Crystal; Space group; Case; Method; Theoretical bandgap energy [eV]
RhNaRb₂I₄Br₂; C2/m; under an applied pressure of 4 GPa; HISS; 2.15